{"formula": "Hf2TiSiO8", "sg": "No. 10", "case": "pressure: 9 GPa", "xc": "r2SCAN", "lattice constant a [Å]": 4.541, "lattice constant b [Å]": 3.008, "lattice constant c [Å]": 9.136, "density [g/cm³]": 7.465, "mean distance to the nearest neighbour [Å]": 1.890, "shortest distance from Hf to its first shell of neighbours [Å]": 2.007}
{"formula": "Nb2NiPt", "sg": "P2/m", "case": "+0.75% biaxial strain in the (001) plane", "xc": "r2SCAN", "longest distance from Nb to its first shell of neighbours [Å]": 2.997, "strain normal to the (001) plane [%]": -0.641}
{"formula": "In4GaPSb4", "sg": "No. 160", "xc": "HISS", "calculated band gap [eV]": 0.0}
{"formula": "Ge2MnTe4", "sg": "R-3m", "xc": "v2-sregTM", "net moment [μB per atom]": 0.5}